Within DFT (r2SCAN), MnCrCaP2 [I-4m2] (remark: doubtful: it relaxed to a cell whose proportions differ from the given one's by over 8%) is found to have a D(E) averaged from about 0.2 eV below to about 0.2 eV above EF of 0.502 states/eV per atom, a spin polarization near EF of -28.19 %, a modulus of rigidity (Hill average) of 45.20 GPa, a VRH Young's modulus of 110.7 GPa, a C11 of 177.4 GPa and a C12 of 64.54 GPa.
Cd3Sn2Se2Te3 [R3m] (in the Sn2Ge3Se2Te3 lattice) was studied in DFT (PBEsol), where its D(E) averaged from about 0.2 eV below to about 0.2 eV above EF equals 0.184 states/eV per atom.
D022 Al3Ta was studied in DFT-LDA, where its D(E) averaged from about 0.2 eV below to about 0.2 eV above EF equals 0.162 states/eV per atom and its mean carrier speed at the Fermi energy equals 3.271 10⁵ m/s.
Within DFT (r2SCAN), AlHf2C [R3m] is found to have a D(E) averaged from about 0.2 eV below to about 0.2 eV above EF of 0.273 states/eV per atom and a mean carrier speed at the Fermi energy of 5.741 10⁵ m/s.
Ti2HfTe6 [P-31m] was studied in rev-vdW-DF2, where its D(E) averaged from about 0.2 eV below to about 0.2 eV above EF equals 0.473 states/eV per atom.
In the lab, AlMn (τ, P4/mmm) shows an ordered moment of 1.94 μB (for Mn). Within HSEsol, AlMn [P4/mmm] is found to have a D(E) averaged from about 0.2 eV below to about 0.2 eV above EF of 0.319 states/eV per atom, a spin polarization near EF of -52.32 % and a highest spin moment of any atom of 3.831 μB.
Within vdW-DF-cx, Mo2WTaAs4 [Pmm2] (in the TaWMo2P4 lattice) is found to have a D(E) averaged from about 0.2 eV below to about 0.2 eV above EF of 0.455 states/eV per atom.
Sr6AlFeO2 [Fm-3m] (-0.5% uniaxial strain along [111]) was studied in optB88-vdW+U, where its D(E) averaged from about 0.2 eV below to about 0.2 eV above EF equals 1.220 states/eV per atom, its spin polarization near EF equals -62.77 % and its highest spin moment of any atom equals 3.556 μB.